Compound	Symmetry	System	Theory	Remark	Result
HfO2/SiO2 on (001) Si0.5Ge0.5 coherently strained to silicon	-	Si atom (bonded to 2 O at 1.63 Å, 1 Ge at 2.34 Å and 1 Si at 2.34 Å; 0.6 Å into the Si0.5Ge0.5 from the Si0.5Ge0.5/SiO2 interface at the channel's upper face) in a stack	HSE06	one small model of the interface; the alloy is an ordered stand-in	ground-state intrinsic atomic orbital charge q_IAO of Si 1.09 e
Al(111)/wz-Al0.67Sc0.33N(0001)/Al(111) heterostructure under short-circuit conditions	-	8 cation planes thick, ordered alloy with zigzag chains of the rarer cation, fcc Al strained to fit the film, abrupt single-domain model, with 1 N added for each outermost cation at its top interface, polarized away from the top interface	LDA on r2SCAN+rVV10 geometries	not checked against measurements; an electrode reconstructed	internal electric field along the film normal (positive along the polarization) -2.5 MV/cm
Al solute at the CSL-matched Cu(111)‖Ti(0001) interface	-	one solute per 0.66 nm² of interface, lattice-matched at 4:3 surface cells with a 30° twist, mismatch strain of -0.6% and -0.6% taken up by Ti	r2SCAN	this method missed its lab check; an idealized interface, with no sites tried inside the Ti; the conductor would break within itself first	Rice-Wang change in work of separation per solute atom, solute on the Ti fracture surface (negative if embrittling) 0.77 eV; change in work of separation per unit area (solute on the Ti fracture surface) 0.19 J m⁻²
polarite (PdBi)	-	r²SCAN geometry, b < a < c setting	r2SCAN + Boltzmann transport with a constant mean free path	this method missed its lab check; the bands' parts of the mean Hall coefficient nearly cancel, so unequal scattering could change even its sign	Hall carrier density at 295 K from the absolute value of the average Hall coefficient 5.58 ×10²² cm⁻³; Hall mobility per nm of mean free path at 295 K 0.757 cm² V⁻¹ s⁻¹
CH2CHNH2 adsorbed on the Al/Ni termination of NiAl(110)	-	-	r2SCAN+rVV10//rev-vdW-DF2	the same calculation in rev-vdW-DF2 missed its lab check	adsorption energy (negative values indicate binding) -1.10 eV; ΔEf (vs. CH4(g), NH3(g), H2(g)) 2.04 eV
amorphous InGaZnO4 of low density (5.53 g/cm³)	-	In atom (neighbours O at 2.13, 2.13, 2.16 and 2.20 Å; nearest metal Zn at 2.82 Å; 3.67 Å from the defect) with the most spin in its sphere at an O vacancy holding one H (charge 0; as H on metal; the missing O was bonded to 1 In, 2 Ga and 1 Zn; nearest metals Ga at 1.8 Å, In at 2.5 Å, Ga at 2.6 Å, Zn at 2.6 Å and Zn at 3.3 Å)	HSE06 on r2SCAN geometries	not checked against measurements; a learned potential made the glass; it may ionize in a larger cell; this method's Ga and In couplings were 30 to 70% too small in two measured radicals; the isotropic part lacks core polarization; this form is never the stable one in HSE06	isotropic hyperfine interaction with the indium-115 nucleus 4869 MHz; ¹¹⁵In HFCC (smallest-magnitude principal component) 4763 MHz; ¹¹⁵In hyperfine coupling tensor principal component (intermediate in magnitude) 4767 MHz; ¹¹⁵In A-tensor principal value (largest by absolute value) 5078 MHz
N(CH3)2(ads) → CH3NCH2(ads) + H(ads) on HfN(100) with mixed Hf/N termination	-	-	rev-vdW-DF2	not checked against measurements; the program warned about an electronic state	ΔrE for separately adsorbed species 0.17 eV
surface reaction RhCl(CO)2* + AlH2* ⟶ Rh(CO)2* + AlH2Cl* on the Al/Rh-terminated RhAl(110) slab	-	-	RPBE//rev-vdW-DF2	the saddle is only one stage's, and another may be higher; DFT didn't follow the whole path; the saddle is mainly another motion than the bond's breaking	activation energy Ea (reference: reactants adsorbed separately) 0.14 eV
amorphous SiO2 with 4.1 OH/nm²	-	reaction O-H* + Hf(MeCp)2Me(OMe) → O-Hf(MeCp)2(OMe)* + CH4 (Hf(MeCp)2Me(OMe) = methoxo(methyl)bis(methylcyclopentadienyl)hafnium) at a full inhibitor layer of bis(dimethylamino)dimethylsilane (bound by SiMe2(NMe2)2 + H* → SiC4H12N* + C2H7N; 2.1 per nm²), less one molecule per cell,, 1.45 nm² periodic slab model	HSE06-D3(BJ)//r2SCAN+rVV10	not checked against measurements; one patch of a glass that a learned potential made; the reference layer relaxed to a lower form; the slab has a lower form	apparent barrier (transition state vs. separated reactants) 0.15 eV; ETS − EIS, with the adsorbed state as initial state (IS) 1.17 eV; shift of the transition-state energy by the inhibitor, inhibited less uninhibited surface, each at its best site 0.95 eV; reaction energy with the products still adsorbed, referenced to the separated reactants -2.30 eV; overall reaction energy, separated reactants to separated products -2.15 eV
t-HfO2:La (P42/nmc) with 6.25% La on the cation sublattice and 1.56% charge-compensating V_O on the O sublattice	-	epitaxial constraint: polar phase (001), biaxial strain -3%, orientation of lowest energy for this phase, 1 SQS, Hf30La2O63	r2SCAN+rVV10	the tetragonal cell is distorted, and is tetragonal only on average	cell volume per cation 32.54 Å³; σ∥ (mean in-plane stress, tensile positive) -13.1 GPa
lone Cu adatom on an Ru-doped Cu(100) surface (1/4 of top-layer sites substituted)	-	-	RPBE	not checked against measurements; the slab's magnetism may be an artefact; the added element's arrangement is assumed	activation energy for adatom hopping along the easiest direction 0.553 eV; exchange diffusion barrier with a surface atom 0.659 eV
a-In–Ga–Zn–O with cation ratio In:Ga:Zn = 2:1:1	-	O atom (bonded to 1 In, 1 Ga and 1 Zn at 1.82 to 2.14 Å), quenched sample no. 5, free of defects	r2SCAN with semicore states	such values missed their lab check; a learned potential made the glass	¹⁷O quadrupolar coupling constant C_Q 4.43 MHz
interstitial N at the coincidence interface of tetragonal MoSi2(110) with bcc Ta(110)	-	one solute per 1.06 nm² of interface, lattice-matched at 3:7 surface cells with a 24.7° twist, mismatch strain of 1.4% and -3.1% taken up by Ta	PBEsol	not checked against measurements; an idealized interface, with no sites tried inside the Ta	interstitial segregation energy from bulk MoSi2 at the lowest-energy segregation site (negative if exothermic) -5.03 eV
SiGe (F-43m) with Tl on 6.25% of the Si sites (1.5×10²¹ cm⁻³)	-	ordered alloy, periodic array of neutral dopants, at the undoped r2SCAN lattice, no spin-orbit coupling	r2SCAN	not checked against measurements	VBM position above EF in the charged, jellium-compensated undoped cell with the same hole count 0.448 eV
zinc blende Ge0.5Si0.5	F-43m, cubic	Au_Si center, Δμi = 0 for all elements, relative to the elemental phases	rev-vdW-DF2 with HSE06 band edges	not checked against measurements	formation energy for EF in the middle of the band gap 1.46 eV; q minimizing the formation energy E_f(q) at EF = Eg/2 above the VBM 0.00 e
rhombohedral lanthanum aluminate	-	v_O center, lowest-energy configuration for each charge state	DD-r2SCAN	rough, as the host's stress is far from linear; not checked against measurements	lowest principal elastic dipole moment at charge 0 (positive sign: defect expands the lattice) -4.5 eV; middle principal value of the elastic dipole tensor Pij at q = 0 (positive = expands the crystal) -0.1 eV; largest eigenvalue of the defect force-dipole tensor at charge 0 (positive when the defect expands the lattice) 0.1 eV
isolated neutral Sn–Tl atom pair	-	lowest electronic state found, head-on collision, vs. center-of-mass energy	scalar-relativistic ωB97M-V	not checked against measurements; lacks spin-orbit coupling, which matters here	r_min(E = 1 eV) 2.184 Å; r_min(E = 3 eV) 2.045 Å; r_min(E = 10 eV) 1.814 Å; r_min(E = 30 eV) 1.566 Å; r_min(E = 100 eV) 1.286 Å
α-Al2O3	R-3c	Cr on Al's site, charge 0, spin 3/2, about C3 symmetry, nucleus: Cr with 6 O at 1.94 to 1.99 Å, part of the defect and with the most spin	PBEsol on HSE06 geometries	not checked against measurements	⁵³Cr quadrupolar coupling constant CQ -0.80 MHz
gas-phase dissociative electron attachment e⁻ + MgHEt → MgEt⁻ + H	-	-	B2GP-PLYP-D3(BJ)//ωB97X-D3(BJ)	not checked against measurements	0 K thermochemical limit for the reaction 2.04 eV
[Cu(H2O)6]²⁺(aq) + C2H4N4(aq) ⇌ [Cu(C2H4N4)(H2O)5]²⁺(aq) + H2O	-	ligand, in any protonation state: 3-amino-1,2,4-triazole	PBE0-D3(BJ)/SMD//B3LYP-D4 with no outer waters	the same calculation in ωB97M-V/SMD missed its lab check; the method's mean absolute error on like measurements is 8.8 log units	base-10 logarithm of the binding constant K at 25 °C 6.2
amorphous ternary oxide containing indium and gallium in a mole ratio of 1 to 2	-	O atom (neighbours Ga at 1.94 Å (which has 5 O), In at 2.04 Å (3 O), In at 2.29 Å (7 O); 4.13 Å from the defect) at an O vacancy (charge +1; the missing O was bonded to 1 In and 2 Ga; nearest metals Ga at 1.5 Å, Ga at 2.1 Å, In at 2.2 Å, Ga at 3.4 Å and Ga at 3.4 Å)	r2SCAN	not checked against measurements; a learned potential made the glass; this form is never the stable one in HSE06	contact hyperfine parameter for O-17 -12.2 MHz; ¹⁷O hyperfine coupling Axx (smallest-magnitude principal value) -0.6 MHz; ¹⁷O hyperfine principal value (intermediate in magnitude) -1.5 MHz; oxygen-17 principal hyperfine parameter A of largest magnitude -34.5 MHz
SiH2Cl2 adsorbed on Si(100)-(2×1), with one Cl on each dimer atom	-	coverage 0.85 per nm², intact	RPA+rSE@PBEsol//r2SCAN+rVV10	not checked against measurements	E_ads (negative for stable adsorption) -0.23 eV
β-Si3N4(0001) surface terminated with 6.0 NH2 and 6.0 NH per nm²	-	band of the skeletal bend at Mo bonded to five C and N (mixed with the skeletal bend at C bonded to Mo and O; 2 modes per cell) at the reacting site after the step Mo(CO)6 → Mo(CO)5* + CO, slab model with a cell area of 1.5 nm²	rev-vdW-DF2	not checked against measurements; the product may have lower forms	out-of-plane IR intensity per cell 27 km/mol
the aqueous oxidation of the Si-Ge bond of SiH(GeH3)2-GeH3 (a cluster model of SiGe) by HO2⁻	-	3 further explicit waters, etchant at 1 mol/L, multistep oxidation	ωB97M-V/C-PCM//B3LYP-D4	this method missed its lab check; ωB97M-V's barriers for Ge and SiGe are far above those from measured etch rates	overall free-energy barrier ΔG‡ (25 °C, largest climb from the reactants or any earlier minimum) 52.6 kJ/mol; log10 of the reaction rate per bond in 1/s from the Eyring equation at 25 °C with 1 M etchant 3.6